Calculated properties

When CrW3C2N2 (space group #42) ((001) in-plane biaxial strain of +2.4%) is calculated with DFT (PBE), the electronic DOS in a window of about ±0.2 eV centered on the Fermi energy is 0.427 states/eV per atom, the strain energy per atom is 29.77 meV atom⁻¹ and the mean in-plane stress (negative in compression) is 19.20 GPa.
When the platinum palladium nickel silicide PtPdNi2Si4 (space group #6) ((001) in-plane biaxial strain of -2%) is calculated with DFT (PBE), the electronic DOS in a window of about ±0.2 eV centered on the Fermi energy is 0.327 states/eV per atom, the strain energy per atom is 8.866 meV atom⁻¹ and the mean in-plane stress (negative in compression) is -5.230 GPa.
When Al4NPAs2 (space group #25) is calculated with DFT-LDA, the electronic DOS in a window of about ±0.2 eV centered on the Fermi energy is 0.203 states/eV per atom.
When RuMoCN (space group P63mc) is calculated with WC, the electronic DOS in a window of about ±0.2 eV centered on the Fermi energy is 0.762 states/eV per atom.
When intermetallic TiTaRu4 (space group #216) is calculated with DFT (PBEsol), the electronic DOS in a window of about ±0.2 eV centered on the Fermi energy is 1.265 states/eV per atom.
We ran PW91 on intermetallic LuIn3 (space group #221) and found that its electronic DOS in a window of about ±0.2 eV centered on the Fermi energy is 0.408 states/eV per atom, its polycrystalline shear modulus in the Voigt-Reuss-Hill approximation is 21.80 GPa, its E_Hill is 57.73 GPa, its C11 is 82.51 GPa, its C12 is 40.83 GPa and its C44 is 22.46 GPa.
We ran DFT-LDA on Ti2CN (space group P-3m1) (+0.75% uniaxial strain along [0001]) and found that its electronic DOS in a window of about ±0.2 eV centered on the Fermi energy is 0.417 states/eV per atom and its ⟨vF⟩ is 3.778 10⁵ m/s.
We ran PW91 on FeMnPdNi (space group Pmmm) and found that its electronic DOS in a window of about ±0.2 eV centered on the Fermi energy is 1.060 states/eV per atom, its ⟨vF⟩ is 3.073 10⁵ m/s, its spin polarisation in the vicinity of the Fermi level is -53.43 % and its maximum site-projected spin moment is 3.361 μB.
When BaEuTi2O6 (space group P4/mmm) is calculated with DFT (PBEsol) (remark: doubtful), the electronic DOS in a window of about ±0.2 eV centered on the Fermi energy is 0.639 states/eV per atom and the spin polarisation in the vicinity of the Fermi level is 72.27 %.
We ran DFT (r2SCAN) on In4NPAs2 (space group #160) and found that its electronic DOS in a window of about ±0.2 eV centered on the Fermi energy is 0.072 states/eV per atom.
When the cadmium indium hafnium oxide CdIn2HfO6 (space group #187) is calculated with DFT-LDA, the electronic DOS in a window of about ±0.2 eV centered on the Fermi energy is 0.105 states/eV per atom.
When Nb2CN (space group #44) is calculated with DFT (PBE), the electronic DOS in a window of about ±0.2 eV centered on the Fermi energy is 0.522 states/eV per atom and the ⟨vF⟩ is 3.352 10⁵ m/s.
We ran DFT (PBE) on intermetallic Ti3Pb (space group #194) and found that its electronic DOS in a window of about ±0.2 eV centered on the Fermi energy is 1.111 states/eV per atom.
When Si3C2Ge (space group Imm2) is calculated with PBE+D3, the electronic DOS in a window of about ±0.2 eV centered on the Fermi energy is 0.131 states/eV per atom.
When HfSi3C2Ge2 (space group #156) (at 8 GPa) is calculated with SCAN, the electronic DOS in a window of about ±0.2 eV centered on the Fermi energy is 0.241 states/eV per atom.
We ran revTPSS on the titanium molybdenum nitride Ti3MoN2 (space group #44) ((100) in-plane biaxial strain of -3%) (remark: doubtful: the average over energy may be far from the value at the Fermi level itself, and can even change the other way) and found that its electronic DOS in a window of about ±0.2 eV centered on the Fermi energy is 0.651 states/eV per atom.